a-HfO₂ (6.7 OH/nm²), Ga atom (bonded to 3 C, and to O of the surface) of intact adsorbed GaMe3, coverage 0.84 per nm² by r²SCAN ΔSCF on r²SCAN+rVV10 geometries (remark: not checked against measurements; one small patch, and a learned potential made the glass) → XPS shift ΔEB of Ga 2p3/2 relative to Ga with 3 C neighbours in trimethylgallium vapour -2.69 eV, initial-state part of the Ga 2p3/2 shift (relative to Ga bonded to 3 C in gaseous GaMe3) -1.56 eV, final-state (screening) part of the Ga 2p3/2 shift (relative to Ga bonded to 3 C in gaseous GaMe3) -1.13 eV
the gas-phase reaction GaMe2(OiPr) → GaMe2(OH) + propene by PBE0-D3(BJ) (remark: not checked against measurements) → one-step activation enthalpy at 298 K 252.6 kJ mol⁻¹, single-step entropy of activation, ΔS‡, at 298 K and 1 bar 6 J/(mol K)